First-principles data

Compound  Space group  System  Method  Remark  Isotropic ⁸⁹Y hyperfine coupling a [MHz]  Axial ⁸⁹Y hyperfine coupling b (A∥ = a + 2b) [MHz]
cubic Y₂O₃  Ia3̄  Al_Y, charge -1, spin 1/2, on the Y site with 6 O at a mean 2.28 Å, about C1 symmetry, nucleus: Y with 6 O at 2.22 to 2.38 Å, 3.83 Å from the atom with the most spin  r²SCAN on HSE06 geometries  hardly checked against measurements for such a metal; the orbital term is left out, and may be large; the isotropic part lacks core polarization  -12.6  -2.06
HfO₂  Pca2₁  Ta_Hf-Y_Hf, charge +1, spin 1/2, about C1 symmetry, nucleus: Y with 8 O at 2.18 to 3.04 Å, part of the defect, 2.37 Å from the atom with the most spin  DD-PBE0 on HSE06 geometries  the electron may be partly the host's own; the isotropic part lacks core polarization  1.49  -0.52